Computed values

compound	symmetry	theory	remark	net magnetization [μB/atom]
triclinic FeGe(OH)6	P1, triclinic	r2SCAN+U	-	0.0
tetragonal BaMn2Sb2 (barium manganese antimonide)	I4/mmm, tetragonal	HSE06+D3	D3 may have made this false; in its own antiferromagnetic order	0.0
tetragonal SrFe2As2 (Sr-122)	I4/mmm, tetragonal	optB88-vdW	in its own antiferromagnetic order	0.0
alpha-dimanganese trioxide	Pbca, orthorhombic	revTPSS	in its own antiferromagnetic order	0.0
hexagonal close-packed yttrium	-	RPBE	-	0.0
B2 ZrIr	-	revPBE+D3	-	0.0
tetragonal potassium copper trifluoride	I4/mcm, tetragonal	HSEsol	in its own antiferromagnetic order	0.0
D03 Fe3Ga	Fm-3m	optB88-vdW	-	1.5